a-InGaZnO$_4$ at a low density of 5.53 g/cm³, Ga atom (bonded to 4 O; to 5 O without the defect; 2.55 Å from the defect) at an O vacancy holding one H (charge +1; as H on metal; the missing O was bonded to 1 In, 2 Ga and 1 Zn; nearest metals Ga at 1.7 Å, In at 2.5 Å, Ga at 2.6 Å, Zn at 2.7 Å and Ga at 3.4 Å); DFT-r2SCAN (remark: not checked against measurements; a learned potential made the glass; without the cell's charged background, about 0.2 eV higher per unit of positive charge; with the core hole its sign may differ); initial-state Ga 1s core-level shift (CLS) from the mean Ga binding energy in the defect-free film -0.72 eV; change in the atom's initial-state Ga 1s binding energy on introducing the defect -0.65 eV